First-principles data

crystal  space group  system  functional  remark  defect formation energy [eV]
Ti₂La₂SiO₉  #12  neutral O vacancy (site 1 of 7), supercell size: 28 atoms, reference: pure elements  SevenNet-l3i5+D3(BJ) (machine-learned potential)  -  5.76
rosiaite-type PbSb₂O₆  -  neutral O vacancy, supercell size: 27 atoms, reference: pure elements  MACE-MPA-0 (machine-learned potential)  -  3.83
Co₃Ti₃Ge₂Si  #143  neutral Co vacancy, supercell size: 27 atoms, reference: pure elements  MACE-MPA-0 (machine-learned potential)  -  1.61
GeSiO4  C2  neutral Si vacancy, 36-atom cell, from the pure elements  PBEsol  -  14.50
beta-BiI  -  neutral Bi self-interstitial, 24-site supercell, μ_Bi at the Bi-rich limit  PBE+D3(BJ)  doubtful  1.32
In2Ge2O7  Fd-3m  neutral Cu interstitial, 44-atom cell, from the pure elements  r²SCAN+D3(BJ)  -  4.57
Sn₂GeSi  #115  neutral Ge vacancy, in-plane strain: +0.5% biaxial, plane: (001), cell size: 32 atoms, μ_i = μ_i(pure element)  SevenNet-0 (machine-learned potential)  -  0.86
Nb₂Ta₃C₅  #12  neutral Nb vacancy, supercell size: 30 atoms, reference: pure elements  r2SCAN  -  3.63
antifluorite Be₂B  -  neutral interstitial N atom, 48-site supercell, μ_Be at the Be-rich limit  PET-OMAD-S (machine-learned potential)  -  -2.40
Al₂GaIn₃N₆  #156  neutral Ga-on-Al antisite (site 2 of 2), supercell size: 36 atoms, reference: pure elements  PET-OMat-S (machine-learned potential)  -  1.65
SnSi₄C₅  #8  neutral interstitial Cu atom, supercell size: 30 atoms, reference: pure elements  PBEsol  -  4.54
Mo₂S₃Te  #156  neutral S vacancy (site 2 of 3), supercell size: 24 atoms, reference: pure elements  LDA  doubtful: it includes the strain energy of another functional's geometry  3.73
Mg₃Li₂As₂Se  #123  neutral As vacancy, supercell size: 32 atoms, reference: pure elements  PET-MAD-S 1.6 (machine-learned potential)  -  1.83
NbTaVC₃  #156  neutral C self-interstitial, supercell size: 24 atoms, reference: pure elements  LDA  doubtful: it includes the strain energy of another functional's geometry  2.85
ZnCd2SSe2  Cm  neutral Zn vacancy, 30-atom cell, from the pure elements  PET-OMat-S (machine-learned potential)  -  3.43
SnSi5C6  P3m1  neutral Si-on-C antisite (site 5 of 6), 36-atom cell, from the pure elements  PBEsol  doubtful: it includes the strain energy of another functional's geometry  2.04